Simulation summary

| compound | system | theory | remark | avg. bond length (stretching bonds) [Å] |
|---|---|---|---|---|
| amorphous SiO₂ slab bearing 4.1 OH per square nanometer of surface | band of the Si-O stretch of OH bonded to Si (mixed with the bend of OH bonded to Si; motion of the slab's own bonds; the higher in wavenumber of 2 such; one mode per cell) at the reacting site before the step O-H* + Hf(NEtMe)4 → O-Hf(NEtMe)3* + HNEtMe, lateral cell size 1.5 nm² | PBEsol | one small patch, and a learned potential made the glass | 1.602 |